DFT results

## wurtzite AlN (P6_3mc), complex of B replacing Al and Sc replacing Al, charge -1, spin 1/2, about C1 symmetry, nucleus: Al with 4 N at 1.90 to 1.94 Å, 2.84 Å from the atom with the most spin
HSE06 hybrid DFT results
remark: the isotropic part lacks core polarization
smallest-magnitude principal value of the ²⁷Al hyperfine tensor: 15.5 MHz
²⁷Al principal hyperfine constant Aii (middle in magnitude): 16.1 MHz
aluminum-27 A-tensor principal value with the largest magnitude: 39.5 MHz